PBEsol ΔSCF on r2SCAN+rVV10 geometries run on bare α-Al2O3(0001), surface O atom (bonded to 5 Al; 2.2 Å below the adsorbate-free surface's top heavy atom; one of 2 alike) beside reacted AlMe3 (split into CH3Al (on O) and 2 × CH3 (on Al)), coverage 0.73 per nm² (remark: its lab check passed, but had no case like this; other products may be lower) finished: core-level O 1s binding energy (from the vacuum level of the adsorbate-free surface, calibrated to one measured line) = 535.84 eV, core-level O 1s binding-energy shift (relative to the substrate's own line) = 0.38 eV
r2SCAN ΔSCF on r2SCAN+rVV10 geometries run on SiO2 (amorphous, 4.1 surface OH per nm²), O atom (in C8H20HfO4; bonded to C and Hf; one of 3 alike) of reacted Hf(OEt)4 (split into C6H15HfO3 (on O) and C2H5O (on Si)), adsorbed at an areal density of 0.34/nm² (remark: its lab check passed, but had no case like this; one small patch, and a learned potential made the glass; the surface is metastable, as it has a lower form; other products may be lower) finished: core-level O 1s binding energy (from the vacuum level of the adsorbate-free surface, calibrated to one measured line) = 536.29 eV, core-level O 1s binding-energy shift (relative to the substrate's own line) = -1.92 eV, initial-state part of the O 1s shift (relative to the substrate's own line) = -1.44 eV, final-state (screening) part of the O 1s shift (relative to the substrate's own line) = -0.48 eV
PBEsol ΔSCF on r2SCAN+rVV10 geometries run on (OH + H)/Si(100)-(2×1) (one pair per dimer, all OH on one side of the row), surface O atom (bonded to Si; accepting an H bond from N, accepting an H bond from O; level with the adsorbate-free surface's top heavy atom) beside reacted Sn(NMe2)4 (split into C6H19N3Sn (with H from the slab, on Si) and C2H6N (on Si)), adsorbed at an areal density of 0.85/nm² (remark: its lab check passed, but had no case like this; other products may be lower) finished: core-level O 1s binding energy (from the vacuum level of the adsorbate-free surface, calibrated to one measured line) = 533.73 eV
HSE06 ΔSCF on r2SCAN+rVV10 geometries run on dimer-reconstructed Si0.5Ge0.5(100) bearing OH on Si and H on Ge in all dimers, in an alternating left-right pattern along the row, O atom (in CO2; bonded to C; accepting an H bond from O) of reacted CO2 (inserted into a surface Ge-Si bond), adsorbed at an areal density of 0.82/nm² (remark: one random arrangement of the alloy; other products may be lower; less sure, as electrons probably drifted into a level that the hole pulls down) finished: core-level O 1s binding energy (from the vacuum level of the adsorbate-free surface, calibrated to one measured line) = 535.91 eV